First-principles data

Calculations on Al(CH3CH(CH2)CH3)Cl* decomposition to AlCl* and CH3CH(CH2)CH3* on the Al termination of RuAl(100) with RPBE//rev-vdW-DF2 (remark: this method puts whole depositions too far uphill) yield a ΔE of reaction with adsorbates at infinite separation of 0.29 eV.
Calculations on the ligand-dissociation step Ni(cyclo[C(CHCH3)CHCHCHCH])* ⟶ Ni* + cyclo[C(CHCH3)CHCHCHCH]* at the Ni(111) surface with rev-vdW-DF2 (remark: this method missed its lab check) yield an activation barrier relative to the adsorbed reactant of 0.34 eV.
Calculations on a (100) slab of cubic RhAl (Pm-3m) (outer planes as cut: Al/Rh/Al/Rh at depths of 0.0/1.5/3.0/4.5 Å) with rev-vdW-DF2 (remark: not checked against measurements) yield a vacuum work function of 4.21 eV.
Calculations on the reaction H* + H* → H2(g) (recombinative desorption; both atoms leave one Ge atom) with both atoms from the first of two neighbouring top atoms that aren't dimerised (GeH-H and GeH-H) on H-covered Ge(001)-2×1, strained by −3.0% in its plane (2.41 nm² cell) with transition-state theory on ωB97M-V//r2SCAN+rVV10 (remark: r2SCAN+rVV10 missed its lab check on barriers) yield a log₁₀ of the first-order rate constant for barrier crossing at 300 °C, in s⁻¹ of -1.7, a log₁₀ of the first-order rate constant for barrier crossing at 400 °C, in s⁻¹ of 0.6 and a log₁₀ of the first-order rate constant for barrier crossing at 500 °C, in s⁻¹ of 2.3.
With r2SCAN + SOC + Boltzmann transport with a constant mean free path, we obtain for NiSb2 (Pnnm) (r2SCAN structure, axes c < a < b) (remark: the same calculation in r2SCAN missed its lab check; the mean Hall coefficient's sign depends on the scattering that is assumed) an ordinary low-field Hall coefficient R_H for B ∥ a at 295 K (negative for electrons) of -1.45 ×10⁻¹⁰ m³/C, an ordinary Hall coefficient for B ∥ b and ω_cτ ≪ 1 at 295 K (R_H < 0 for electrons) of 0.247 ×10⁻¹⁰ m³/C, an ordinary Hall resistivity per unit field ρ_H/B at 295 K for weak B along c (negative for electron-like conduction) of -2.31 ×10⁻¹⁰ m³/C and a direction-averaged initial slope dρ_H/dB of the ordinary Hall resistivity at 295 K (negative if electron-like) of -1.17 ×10⁻¹⁰ m³/C.
With ωB97M-V//ωB97X-D3(BJ), we obtain for the gas-phase dissociation MoO2EtCl⁻ → Mo(O)EtCl + O⁻ (remark: not checked against measurements; unsure, as CCSD(T) disagrees; a ground state's spin is unsure) a dissociation energy D_0 of 6.97 eV.
With PBEsol on HSE06 geometries, we obtain for a defect pair of nitrogen incorporated on the oxygen sublattice and magnesium incorporated on the silicon sublattice in low quartz (SiO2) (charge +1, spin 1, about C1 symmetry) a total magnesium spin population of 0.00 electrons, a total nitrogen spin population of 1.28 electrons, a total oxygen spin population of 0.64 electrons and a total silicon spin population of 0.08 electrons.
With LDA, we obtain for wurtzite AlN alloyed with Lu at 16.7% of the cation sites ((0001) film at -2% biaxial strain, one quasi-random Al40Lu8N48 cell) (remark: not checked against measurements) a low-frequency dielectric constant for E ⊥ c, clamped cell of 8.73 and an ε_zz (static, z ∥ c) at constant strain of 10.41.
With B3LYP-D4/C-PCM with no outer waters, we obtain for [Cu(C6H5N3)(H2O)5]²⁺ in aqueous solution (octahedral, doublet, ligand bound by 1 ring N, protonated at ring N; ligand, in any protonation state: benzotriazole) (remark: a structure keeps a stray imaginary mode) an internuclear distance between the most positively charged H and the O bonded to it of 0.973 Å, a zero-point energy correction of 607.0 kJ/mol and a CN_Cu of 6.
Calculations on one impact of a neutral 25 eV Cl atom on bare (0001) face of Ru (incident along the normal, aimed at a point 0.1 Å from the highest Ru atom, on a line that passes 0.10 Å from Ru at the top and 1.48 Å from Ru 2.0 Å below the top, slab at 0 K) with r2SCAN molecular dynamics (remark: not checked against measurements; one trajectory, not a mean) yield a kinetic energy of the scattered Cl of 5.48 eV, an energy ratio E_1/E_0 of the scattered Cl projectile of 21.9 %, an exit angle of the scattered Cl from the surface normal of 18 deg and a θ_scat of reflected Cl (measured from the incident direction) of 162 deg.
With scalar-relativistic r2SCAN, we obtain for an isolated pair of neutral Mn and Ga atoms (lowest electronic state found, relative to the separate atoms) (remark: not checked against measurements) a V(r = 1.2 Å) of 38.40 eV, a V(r = 1.3 Å) of 24.18 eV, a V(r = 1.4 Å) of 15.10 eV, a V(r = 1.5 Å) of 9.299 eV, a V(r = 1.6 Å) of 5.538 eV and a V(r = 1.8 Å) of 1.518 eV.
Calculations on a defect pair of a substitutional nitrogen dopant and a substitutional arsenic dopant in diamond (C) (charge 0) with r²SCAN (remark: such values missed their lab check) yield a C 1s BE(defective) − BE(pristine), initial state only, 2-atom mean for the lower-valued of 2 kinds of site at 3.0 Å from the defect centre of -0.13 eV, a C 1s BE(defective) − BE(pristine), initial state only, 3-atom mean for the higher-valued of 2 kinds of site at 3.0 Å from the defect centre of -0.01 eV, an initial-state ΔBE(C 1s) vs. defect-free crystal (single atom at r = 3.4 Å from defect center) of 0.01 eV, an initial-state ΔBE(C 1s) vs. defect-free crystal (single atom at r = 3.5 Å from defect center) of 0.34 eV and an initial-state ΔBE(C 1s) vs. defect-free crystal (single atom at r = 4.2 Å from defect center) of -0.35 eV.
With r2SCAN+rVV10 on rescaled rev-vdW-DF2 geometries, we obtain for Cl in place of one Pt atom 4.0 Å below the Si-terminated PtSi(011) surface (axes b < a < c, Cl relaxes off the site) (remark: the same calculation in rev-vdW-DF2 missed its lab check on pure metals; metastable, as a structure with a displaced host atom lies lower) an E_sub (Cl from HCl(g) − ½H2(g), Pt to Pt(s)) of 4.92 eV.
With rev-vdW-DF2, we obtain for the reaction Co(Me-amd)* + O* → Co(CH3NC(CH3)NCH2)* + OH* on Co(0001) (Me-amd: N,N'-dimethylacetamidinate) a carbon-hydrogen distance in the activated complex (bond being broken) of 1.48 Å, a TS H···O distance (bond formation) of 1.15 Å, a rigid-slab imaginary frequency at the first-order saddle point, given as a positive number of 1202 1/cm, a q_ads(TS), net Bader charge of -1.16 e and a ZPE correction to the forward barrier of -0.21 eV.
With r²SCAN, we obtain for cubic Cu (Fm-3m) (in compression along [110], other stresses relaxed) (remark: past the first instability in r2SCAN) an interatomic distance of the Cu-Cu neighbours stretched most by the load at 8% strain in compression of 2.549 Å, an interatomic distance of the Cu-Cu neighbours stretched most by the load at 10% strain in compression of 2.556 Å, an interatomic distance of the Cu-Cu neighbours stretched most by the load at 12% strain in compression of 2.561 Å, an interatomic distance of the Cu-Cu neighbours stretched most by the load at 14% strain in compression of 2.566 Å, an interatomic distance of the Cu-Cu neighbours stretched most by the load at 16% strain in compression of 2.570 Å and an interatomic distance of the Cu-Cu neighbours stretched most by the load at 18% strain in compression of 2.579 Å.
Calculations on gaseous GaCl3(thf) (name: trichloro(tetrahydrofuran)gallium) with ωB97M-V//ωB97X-D3(BJ) yield a Cl(3p) character of the hole left by vertical ionisation of 100 % and an RMS radius of the orbital vacated by vertical ionization of 2.4 Å.
With r²SCAN, we obtain for an O atom (bonded to 1 In, 1 Ga and 1 Zn; 3.07 Å from the defect) at an O vacancy (charge +2; the missing O was bonded to 1 In and 2 Ga; nearest metals Ga at 2.3 Å, In at 2.5 Å, Ga at 2.6 Å, In at 3.1 Å and In at 3.6 Å) in amorphous indium gallium zinc oxide with an atomic ratio of In:Ga:Zn = 2:1:1 (remark: not checked against measurements; a learned potential made the glass; without the cell's charged background, about 0.2 eV higher per unit of positive charge; with the core hole its sign may differ) an initial-state O 1s core-level shift (CLS) from the mean O binding energy in the defect-free film of 0.26 eV and an O 1s BE shift (initial state only, same atom, defective minus pristine) of -0.09 eV.
With rev-vdW-DF2//r2SCAN+rVV10, we obtain for HF bound to hydroxylated bixbyite-phase Y2O3(111), areal density of bridging OH 3.1/nm² (coverage 0.52 per nm², reacted: split into F (on Y) and H (on O), 1 F-H bond opened) (remark: not checked against measurements; other products may be lower) an adsorption energy of the reacted state relative to the gas-phase molecule (negative if exothermic) of -2.14 eV.
With HSE06 on r2SCAN geometries, we obtain for an In atom (bonded to 5 O at 2.08 to 2.21 Å) in amorphous indium gallium zinc oxide with an atomic ratio of In:Ga:Zn = 1:1:2 (defect-free, quenched sample 2) (remark: such values missed their lab check, which had only other elements; a learned potential made the glass) a QCC C_Q for In-115 of -115 MHz.
Calculations on a carbon interstitial defect in wurtzite AlN (charge 0, spin 1, about Cs symmetry) with r2SCAN on HSE06 geometries (remark: such values missed their lab check; the ground state is unsure; not corrected for spin contamination; values under 150 MHz may be the supercell's) yield an electron spin dipole-dipole part of the fine-structure parameter D of 12393 MHz and a magnitude of the zero-field splitting parameter E (spin-spin contribution only) of 131 MHz.
Calculations on wurtzite Al0.67Sc0.33N alloyed with In at 12.5% of the cation sites (stress-free, one quasi-random Al26Sc16In6N48 cell) with GGA-PBEsol yield a longitudinal bulk acoustic wave velocity along the c axis, open circuit of 7.72 km s⁻¹.
Calculations on gaseous PtI (name: platinum monoiodide) with ωB97M-V//ωB97X-D3(BJ) (remark: not checked against measurements; includes a large, rough spin-orbit shift; the ion may have a lower form) yield an IP_ad of 8.80 eV.
Calculations on the gas-phase dissociative ionization e⁻ + BH2Me → BHMe⁺ + H + 2 e⁻ with CCSD(T)//ωB97X-D3(BJ) (remark: not checked against measurements) yield a thermodynamic energy threshold E_thr at 0 K of 11.41 eV.
Calculations on interstitial Si atom in the vicinity of the SiO2/Si3N4 interface (6.6 Å into the amorphous Si3N4 from interface 2, bonded to 4 N at charge +4, bonded to 1 H + 2 N + 1 Si at charge -2, Fermi level at the VBM of amorphous Si3N4, against Si) with HSE06 (remark: one site in one model; the defect moves or rebonds away from this site; not checked against measurements) yield a ΔH_f (q = 0) of 0.20 eV.
With r²SCAN, we obtain for an O atom (bonded to 1 Ga and 2 Zn at 1.82 to 1.96 Å) in amorphous InGaZnO4 of low density (4.75 g/cm³) (defect-free, quenched sample 5) (remark: such values missed their lab check; a learned potential made the glass) a C_Q(¹⁷O) of -4.95 MHz and an asymmetry parameter of the nuclear quadrupole interaction of 0.81.
With PBEsol on r2SCAN+rVV10 geometries, we obtain for an unsupported 6-cation-layer HfO2 (-111) slab cleaved from the monoclinic P21/c phase (bare, doped with 1 Ce for Hf per 44 Å² cell, dopants in the second cation layer) (remark: the same calculation in r2SCAN+rVV10 missed its lab check) a segregation energy from the film's middle (negative if favorable) of -0.027 eV per Ce.
Calculations on planar-constrained hexagonal h-GaN with 33.3% of the cations replaced by Sc (clamped to the wurtzite phase's (0001) plane at +1% biaxial strain, one quasi-random Ga32Sc16N48 cell) with r²SCAN (remark: not checked against measurements) yield a relative energy with respect to the wurtzite film of 272.6 meV per formula unit.
Calculations on the gas-phase dissociative ionization e⁻ + SiMe2F → SiMeF⁺ + CH3 + 2 e⁻ with B2GP-PLYP-D3(BJ)//ωB97X-D3(BJ) (remark: not checked against measurements) yield a thermodynamic energy threshold E_thr at 0 K of 11.04 eV.
Calculations on gaseous Ga(SH)⁻ (doublet, anion of: (sulfanyl)gallium) with ωB97X-D3(BJ) yield a Ga Hirshfeld charge of -0.54 e, a Hirshfeld charge q(SH) of -0.46 e, a spin population (Hirshfeld) of the gallium atom of 0.91 and a Hirshfeld spin population on the sulfanyl ligand of 0.09.
Calculations on substitutional Ti on the Si site at the 30° Shockley partial dislocation in cubic Si (Fd-3m) (Burgers vector 1/6⟨112⟩, line along ⟨110⟩, glide plane (111), core structure: glide set, with its core atoms paired along the line, one defect per 15.4 Å of line) with HSE06 on r2SCAN geometries (remark: the same calculation in r2SCAN missed its lab check) yield a defect–dislocation binding energy at E_F = E_V + 0.16 eV, positive for attraction of 0.97 eV and a defect–dislocation binding energy at E_F = E_V + 1.11 eV, positive for attraction of 0.84 eV.
With transition-state theory on optB88-vdW//r2SCAN+rVV10, we obtain for the reaction [C2H5S]* + Hf(NMe2)4 → NMe2* + [C2H5S]Hf(NMe2)3 (Hf(NMe2)4 = tetrakis(dimethylamido)hafnium) at a full inhibitor layer of ethanethiol (bound by EtSH + OH* → C2H5S* + H2O; 3.3 per nm²) on amorphous HfO2 with 6.7 OH/nm² (1.19 nm² cell, gas at 10 Pa) (remark: not checked against measurements; from a constrained structure, not a true saddle; in the adsorbed product the ligand only bridges to the surface; one patch of a glass that a learned potential made; the products lie above the transition state; with estimated vibrations) a log10(k_−1/s⁻¹) for the reverse step at 250 °C of 8.1.
With LDA, we obtain for wurtzite Al0.75Sc0.25N alloyed with B at 4.17% of the cation sites (stress-free, one quasi-random Al34Sc12B2N48 cell, lowest unconstrained path found for polarization reversal in 48 formula units) (remark: not checked against measurements) a polarisation switching barrier of 65.0 meV per formula unit.